Calculated properties

CdSe (P63mc), Ag on Cd's site, site 2b at 1/3 2/3 0.25 / r²SCAN+rVV10 with HSE06 band edges (remark: further charges may be stable) / unpaired-spin count for q = 0 1 / unpaired-spin count for q = -1 0.00
(110) Co9Si4B2 surface (I-42m), top layer half a layer of CoSi2, then 2 Co / r²SCAN / Co surface-atom displacement along the outward normal, referenced to the slab center -0.22 angstrom / Si surface-atom displacement along the outward normal, referenced to the slab center -0.03 angstrom
HfO2 (Pca21), Li migration by the interstitial mechanism, polar orthorhombic, charge +1 / HSE / energy barrier for migration along [0 0 1] 1.17 eV
Fe3S (I-4) / r²SCAN / magnetic moment on the sulfur atom 0.10 μ_B
wurtzite indium(III) phosphide (P6_3mc), vanadium substituting for indium, growth conditions giving the lowest defect formation energy / r²SCAN+rVV10 with HSE06 band edges / defect formation energy at the valence band maximum (q = +2) 1.73 eV / defect formation energy at the valence band maximum (q = +1) 1.49 eV / defect formation energy at the valence band maximum (q = 0) 1.56 eV / defect formation energy at the valence band maximum (q = -1) 3.05 eV / defect formation energy at the valence band maximum (q = -2) 5.36 eV
Ca3VN3 (Cmcm), S on N's site, site 8g at 0.19 0.62 0.25, in the growth that favours it most / r²SCAN with HSE06 band edges / energy of defect formation with the Fermi level at the gap centre 1.88 eV
magnesium diselenite (Pbcn), fluorine substituting for oxygen (F_O), Wyckoff position 8d at (0.19, 0.21, 0.16) / r²SCAN with HSE06 band edges / (+/0) donor level above the valence band 2.15 eV / (+/0) donor level below the conduction band 2.25 eV / (0/-) acceptor level above the valence band 2.69 eV / (0/-) acceptor level below the conduction band 1.71 eV
(011) SrAg2 surface (Imma), top layer SrAg, then Ag / r²SCAN / mean tensile surface stress (τ11 + τ22)/2 0.3 N/m
(010) alpha-iron tetraphosphide surface, top layer 2 P, then Fe, 2 P, 2 P, Fe, 2 P, 2 P and Fe, from the bulk band edges / HSE / valence band maximum below the vacuum level 5.66 eV
zincblende Ge0.5Si0.5 (F-43m), tantalum substituting for germanium (Ta_Ge) / r²SCAN with HSE06 band edges / ZPL (e⁻ capture at q = 0) 0.55 eV / relaxation energy for electron capture in charge state 0 0.10 eV / ⟨ħω⟩ (e⁻ capture, initial q = 0) 33 meV / lower-bound Huang-Rhys factor for capture of an electron by the defect with charge 0 3.2 / classical barrier for nonradiative electron capture in the 0 charge state 0.49 eV / PL band maximum ħω_max for radiative capture of a CBM electron in charge state 0 0.45 eV
(10-1) TeSeO surface (P2_1/m), top layer Te, then O, from the bulk band edges / r²SCAN+rVV10 / valence band maximum below the vacuum level 5.45 eV
(010) HgZn2Se3 surface (Cc), top layer HgZnSe, then Se, from the bulk band edges / HSE / valence band maximum below the vacuum level 6.15 eV